Simulation summary

At the r2SCAN meta-GGA level, Ag16Cu8AuP7Se32 (P1) shows a shear elastic modulus of 13 GPa and a Young modulus of 35 GPa.
At the r2SCAN meta-GGA level, monoclinic AlNbO4 shows a shear elastic modulus of 67 GPa and a Young modulus of 178 GPa.
At the r2SCAN meta-GGA level, TiCo2B4 (Immm) shows a shear elastic modulus of 204 GPa and a Young modulus of 495 GPa.
At the r2SCAN meta-GGA level, AgCu2SbS4 (I-42m) shows a shear elastic modulus of 22 GPa and a Young modulus of 59 GPa.
According to r2SCAN meta-GGA, Rb2UO4 (I4/mmm) has a shear elastic modulus of 27 GPa and a Young modulus of 70 GPa.
According to r2SCAN meta-GGA, MgAg6Al (P4/mmm) has a shear elastic modulus of 28 GPa and a Young modulus of 77 GPa.
At the r2SCAN meta-GGA level, Mg4In (P21/m) shows a shear elastic modulus of 17 GPa and a Young modulus of 45 GPa.
At the r2SCAN meta-GGA level, ZrRu2 (P63/mmc) shows a shear elastic modulus of 67 GPa and a Young modulus of 184 GPa.
At the r2SCAN meta-GGA level, AgAlSnSe4 (I-4) shows a shear elastic modulus of 15 GPa and a Young modulus of 40 GPa.
At the r2SCAN meta-GGA level, PrZr6Sb7O24 (P1) shows a shear elastic modulus of 44 GPa and a Young modulus of 111 GPa.
At the r2SCAN meta-GGA level, ScFe2Si2 (Pbcm) shows a shear elastic modulus of 114 GPa and a Young modulus of 272 GPa.
At the r2SCAN+rVV10 level, RbDyMgSe3 (Cmcm) shows a shear elastic modulus of 17 GPa and a Young modulus of 42 GPa.
According to r2SCAN+rVV10, Tl3Co(NO2)6 (Fm-3) has a shear elastic modulus of 14 GPa and a Young modulus of 37 GPa.
At the r2SCAN+rVV10 level, Ca4LaTe5 (I4/mmm) shows a shear elastic modulus of 28 GPa and a Young modulus of 69 GPa.
According to r2SCAN+U+rVV10, Ca2VO3 (P-3m1) has a shear elastic modulus of 95 GPa and a Young modulus of 233 GPa.
At the r2SCAN meta-GGA level, Ti2TaTl (P4/mmm) shows a shear elastic modulus of 55 GPa and a Young modulus of 144 GPa.